Simulation summary

CrZn3Se4 (P-43m), ferromagnetic order by WC -> DOS within ~0.4 eV of EF 0.470 states/eV per atom, spin polarization near the Fermi level 99.98 %, largest single-site spin moment (m_max) 3.251 μ_B
TaTiPtAl3 (P-3m1), P-3m1 order with 62% unlike pairs by DFT (r2SCAN) -> DOS within ~0.4 eV of EF 0.624 states/eV per atom, energy relative to the ordered P63mc structure -7.473 meV atom⁻¹
GaB2As3 (P63mc), -0.5% (0001) biaxial strain by DFT (PBEsol) -> DOS within ~0.4 eV of EF 0.116 states/eV per atom, E(ε) − E(0) 0.653 meV atom⁻¹, average in-plane stress (σxx + σyy)/2 (tensile > 0) -1.235 GPa
Fe7Pt3PdNi3 (P4mm), on the lattice of Fe7Co3PdNi3 by rev-vdW-DF2 -> DOS within ~0.4 eV of EF 0.963 states/eV per atom, spin polarization near the Fermi level -31.63 %, largest single-site spin moment (m_max) 2.638 μ_B